Calculated properties

formula; symmetry; system; method; remark; result
gaseous Ir(PF3)2; -; name: bis(trifluorophosphine)iridium; binary-encounter-Bethe (BEB) theory on G0W0 levels//ωB97X-D3(BJ); not checked against measurements; "peak total electron-impact ionization cross section 19.1 Å²; electron energy at the peak of the ionization cross section 93 eV"
rock salt Al0.67Sc0.33N with As on 2.08% of the anion sites; -; stress-free, one quasi-random Al32Sc16N47As cell; PBEsol; not checked against measurements; lattice constant a 4.243 Å
hydrogen interstitial (H_i) in amorphous In-W oxide with In:W = 5:1; -; 165-atom cell, configuration 4; HSE06 (relaxed in HSE06); "a learned potential made the glass; the activation energy is too high, to judge by measurements on In-Ga-Zn oxides"; long-range migration barrier from the deepest site (charge +1) 1.34 eV
trinickel silicide; Pm-3m; substitutional Zr impurity at the Ni site, Δμ_i ≤ 0 and vacancy E_f ≥ 0 as the only bounds on the rich limits, no limits from other compounds; PBEsol on r²SCAN geometries; not checked against measurements; "solution energy (Ni-rich, Zr from bulk Zr) 1.06 eV; solution energy (Si-rich, Zr from bulk Zr) 0.36 eV"
ruthenium aluminide; Pm-3m; vacancy-assisted In migration, occupying the Ru lattice site, associated with a missing Ru atom; r²SCAN; "this method missed its lab check; an upper bound"; activation energy of diffusion at a fixed vacancy concentration 2.14 eV
hydroxylated monoclinic-phase ZrO2(-111) slab with 2.3 on-top OH, 2.3 bridging OH and 2.3 H2O per nm²; -; reaction O-H* + Sn(NMe2)4 → O-Sn(NMe2)3* + HNMe2 (first ligand exchange), surface supercell of 1.33 nm²; HSE06-D3(BJ)//r²SCAN+rVV10; not checked against measurements; "adsorption energy before reaction (negative if bound) -1.45 eV; reaction energy (from the separated reactants to the separated products) -0.54 eV; reaction energy (from the separated reactants to the separated products, at the best site found) -1.71 eV; reaction energy (from the separated reactants to the adsorbed products, before desorption) -1.44 eV; desorption energy of the gaseous product 0.90 eV"
amorphous oxide with a metal composition of In:Ga:Zn = 1:4:1; -; "O atom (bonded to 3 Ga and 1 Zn; 3.22 Å from the defect) at an O vacancy (charge +2; the missing O was bonded to 1 In, 2 Ga and 1 Zn; nearest metals Ga at 1.9 Å, Zn at 2.2 Å, In at 2.3 Å, Ga at 2.4 Å and Ga at 3.5 Å)"; r²SCAN; "such values missed their lab check; a learned potential made the glass; includes a lasting rearrangement of the glass"; "quadrupole coupling C_Q of ¹⁷O -2.96 MHz; field-gradient asymmetry η 0.88"
4H-silicon carbide; -; complex formed by a substitutional Ti impurity at the Si site and a substitutional Mg impurity at the Si site, 4H polytype, charge -1, spin 1/2, on the quasi-cubic site of Si and the quasi-cubic site of Si, about C1 symmetry, nucleus: Mg with 4 C at 2.07 to 2.18 Å, part of the defect, 2.18 Å from the atom with the most spin; PBEsol on HSE06 geometries; the isotropic part lacks core polarization; "isotropic ²⁵Mg hyperfine coupling a 2.40 MHz; axial ²⁵Mg hyperfine coupling b (A∥ = a + 2b) -2.56 MHz"
wurtzite aluminum nitride; -; substitutional vanadium impurity at the Al site, charge +1, spin 1/2, about Cs symmetry, nucleus: Al with 4 N at 1.87 to 1.92 Å, 3.15 Å from the atom with the most spin, mean of 2 alike; PBEsol on HSE06 geometries; "not a gapped ground state in this method; sensitive to the k-mesh; the isotropic part lacks core polarization"; "isotropic ²⁷Al hyperfine coupling a 13.0 MHz; axial ²⁷Al hyperfine coupling b (A∥ = a + 2b) 1.08 MHz"
non-crystalline Ga-Zn oxide of metal composition Ga:Zn = 5:1; -; "O atom (bonded to 3 Ga; 2.91 Å from the defect) at an O vacancy holding one H (charge -1; as H on metal; the missing O was bonded to 3 Ga; nearest metals Ga at 1.5 Å, Ga at 1.5 Å, Ga at 1.8 Å, Ga at 3.3 Å and Ga at 3.5 Å)"; LAK on r²SCAN geometries; "such values missed their lab check; a learned potential made the glass; metals trap two of the electrons"; quadrupole coupling C_Q of ¹⁷O 6.16 MHz
bare (0001) surface of α-Al2O3; -; "surface Al atom (bonded to 3 O, and to I of the adsorbate; 0.2 Å above the adsorbate-free surface's top heavy atom) beside intact adsorbed HI, coverage = 0.73/nm2"; PBEsol ΔSCF on r²SCAN+rVV10 geometries; "its lab check passed, but had no case like this; at best metastable, as a reacted form is lower"; core-level Al 2p3/2 binding-energy shift (relative to the substrate's own line) 0.09 eV
silanol-terminated SiO2 (α-cristobalite, (101) face) with 4.9 single ≡Si–OH sites per nm²; -; "C atom (bonded to 3 H and C; one of 6 alike) of intact adsorbed Ga(iPr)3, coverage = 0.61/nm2"; r²SCAN ΔSCF on r²SCAN+rVV10 geometries; not checked against measurements; "core-level C 1s binding-energy shift (relative to C bonded to 3 H and C in gaseous Ga(iPr)3, a mean over 6 such atoms) -0.85 eV; initial-state part of the C 1s shift (relative to C bonded to 3 H and C in gaseous Ga(iPr)3, a mean over 6 such atoms) -0.13 eV; final-state (screening) part of the C 1s shift (relative to C bonded to 3 H and C in gaseous Ga(iPr)3, a mean over 6 such atoms) -0.72 eV"
wurtzite-phase GaN (0001) layer between two grounded V-terminated VN (111) contacts; -; 8 cation planes across the film, misfit taken up by straining the rock-salt VN, single-domain configuration; r²SCAN+rVV10; "not checked against measurements; an interface reacted; carriers spilled into the film in r2SCAN+rVV10, so barriers and fields reflect a pinned band edge, not the interface"; "out-of-plane zero-field polarization of the structure in the film's middle (counted from the layered hexagonal structure) 139.0 μC/cm²; electric displacement field in the film's middle 145.4 μC/cm²"
diamond cubic silicon; Fd-3m; complex formed by a Fe interstitial defect and a substitutional Au impurity, charge -1, spin 2, about Cs symmetry, nucleus: Si with 3 Si at 2.34 to 2.39 Å, 1 Au at 2.44 Å and 1 Fe at 2.63 Å, 2.63 Å from the atom with the most spin, mean of 2 alike; PBEsol on HSE06 geometries; "the ground state is unsure; another electronic state than HSE06's; not a gapped ground state in this method; the isotropic part lacks core polarization"; "isotropic ²⁹Si hyperfine coupling a -9.56 MHz; axial ²⁹Si hyperfine coupling b (A∥ = a + 2b) -3.77 MHz"
bulk diffusion of S in fcc Ir; -; -; r²SCAN; this method missed its lab check; "energy of the substitutional S above the most stable state of S there 0.00 eV; energy of the pair of substitutional S and a vacancy on Ir sites above the most stable state of S there 0.74 eV"
O vacancy with 2 added H atoms near the amorphous ZrO2/amorphous Al2O3 interface; -; d_int = 0.1 Å (in a-Al2O3, from interface #1); r²SCAN; "one site in one model; the passivant doesn't stay bonded at the defect; this method missed its lab check"; "O-H bond length (charge state +4) 1.002 Å; harmonic O-H stretch wavenumber (charge state +4) 3038 cm-1; anharmonic O-H stretch wavenumber (charge state +4) 2666 cm-1; harmonic O-D stretch wavenumber (charge state +4) 2212 cm-1; anharmonic O-D stretch wavenumber (charge state +4) 2019 cm-1"